DFT results

formula; space group; system; theory; result
TaAlB₄; Pmmm; -; PBE; formation energy per atom -0.3 eV atom⁻¹
CaSrZr2O6; Amm2; -; rigid-ion Morse (force field); softest optical mode frequency at q = 0 (negative if unstable) -69.89 1/cm
InAlMgO₄; R3m; shear strain of +3% between the [112̄0] and [0001] directions; HSE06+D4; theoretical energy gap 4.0 eV
Fe₄Ni; Fmmm; +1% isotropic strain within the (001) plane; PBEsol; cell volume per atom 11 A^3/atom